DFT results

## LuRh6Ge4 (space group P-6m2)
r2SCAN meta-GGA results
solar-weighted absorptance of a planar surface: 45 %
−ε′/ε″ (633 nm): 0.00
R(633 nm): 55 %
visible light transmittance of a film 10 nm thick: 25 %
absolute reflectance anisotropy between polarizations at 633 nm: 3 points
mean interband contribution to Im ε between 800 and 2500 nm: 36.3

## CaPdCd2 (space group Pnma)
r2SCAN meta-GGA results
solar-weighted absorptance of a planar surface: 31 %
−ε′/ε″ (633 nm): 0.81
R(633 nm): 69 %
visible light transmittance of a film 10 nm thick: 40 %
absolute reflectance anisotropy between polarizations at 633 nm: 11 points
intermediate principal plasma energy normalized to the largest: 0.91

## Zr5In2C3 (space group R-3m)
r2SCAN meta-GGA results
solar-weighted absorptance of a planar surface: 49 %
−ε′/ε″ (532 nm): 0.00
R(532 nm): 49 %
visible light transmittance of a film 10 nm thick: 25 %

## SrCd2Al2 (space group I4/mmm)
r²SCAN+rVV10 results
solar-weighted absorptance of a planar surface: 39 %
−ε′/ε″ (300 nm): 1.10

## Sr3Pd3CdAs4 (space group Pmmm)
r2SCAN meta-GGA results
solar-weighted absorptance of a planar surface: 57 %
−ε′/ε″ (633 nm): 0.00
R(633 nm): 38 %
visible light transmittance of a film 10 nm thick: 35 %
absolute reflectance anisotropy between polarizations at 633 nm: 33 points
mean interband contribution to Im ε between 800 and 2500 nm: 10.3

## BaGe (space group Cmcm)
r2SCAN meta-GGA results
solar-weighted absorptance of a planar surface: 60 %
−ε′/ε″ (532 nm): 0.00
R(532 nm): 40 %
visible light transmittance of a film 10 nm thick: 33 %
absolute reflectance anisotropy between polarizations at 532 nm: 19 points

## ScZrP (space group Pnma)
r2SCAN meta-GGA results
solar-weighted absorptance of a planar surface: 48 %
−ε′/ε″ (633 nm): 0.00
R(633 nm): 53 %
absolute reflectance anisotropy between polarizations at 633 nm: 5 points
intermediate principal plasma energy normalized to the largest: 0.82

## Th2Re2Si2C (space group C2/m)
r2SCAN meta-GGA results
solar-weighted absorptance of a planar surface: 50 %
−ε′/ε″ (800 nm): 0.00
R(800 nm): 51 %
visible light transmittance of a film 10 nm thick: 22 %
absolute reflectance anisotropy between polarizations at 800 nm: 9 points

## Li4Y3Ge4 (space group Immm)
r2SCAN meta-GGA results
solar-weighted absorptance of a planar surface: 54 %
−ε′/ε″ (300 nm): 0.05
R(300 nm): 44 %
visible light transmittance of a film 10 nm thick: 27 %
absolute reflectance anisotropy between polarizations at 300 nm: 13 points

## Cu4Te4I (space group Immm)
r²SCAN+rVV10 results
solar-weighted absorptance of a planar surface: 49 %
−ε′/ε″ (633 nm): 0.99
R(633 nm): 47 %

## KPt2Sn2 (space group P4/nmm)
r²SCAN+rVV10 results
solar-weighted absorptance of a planar surface: 35 %
intermediate principal plasma energy normalized to the largest: 1
spectrally averaged (400–700 nm) volume-normalised absorption of a small nanosphere in water: 26.1 μm² per μm³

## ThAsTe (space group P4/nmm)
r²SCAN+rVV10 results
solar-weighted absorptance of a planar surface: 55 %
−ε′/ε″ (633 nm): 0.00
R(633 nm): 32 %
visible light transmittance of a film 200 nm thick: 1 %
absolute reflectance anisotropy between polarizations at 633 nm: 12 points
intermediate principal plasma energy normalized to the largest: 1

## Cr5B3 (space group I4/mcm)
r2SCAN meta-GGA results
solar-weighted absorptance of a planar surface: 37 %
−ε′/ε″ (633 nm): 0.00
R(633 nm): 52 %
visible light transmittance of a film 10 nm thick: 22 %
absolute reflectance anisotropy between polarizations at 633 nm: 1 points
intermediate principal plasma energy normalized to the largest: 0.90

## ordered LiMg0.5Cd0.5 (space group Fm-3m)
r2SCAN meta-GGA results
solar-weighted absorptance of a planar surface: 21 %
−ε′/ε″ (250 nm): 1.66
R(250 nm): 65 %
visible light transmittance of a film 10 nm thick: 26 %
absolute reflectance anisotropy between polarizations at 250 nm: 0 points
intermediate principal plasma energy normalized to the largest: 1

## breithauptite (NiSb) (space group P63/mmc)
r2SCAN meta-GGA results
solar-weighted absorptance of a planar surface: 37 %
−ε′/ε″ (250 nm): 0.48
R(250 nm): 52 %
visible light transmittance of a film 10 nm thick: 33 %
absolute reflectance anisotropy between polarizations at 250 nm: 2 points
intermediate principal plasma energy normalized to the largest: 1

## BaCu (space group P63/mmc)
r2SCAN meta-GGA results
solar-weighted absorptance of a planar surface: 42 %
−ε′/ε″ (555 nm): 0.76
R(555 nm): 54 %
visible light transmittance of a film 10 nm thick: 52 %
absolute reflectance anisotropy between polarizations at 555 nm: 14 points
intermediate principal plasma energy normalized to the largest: 1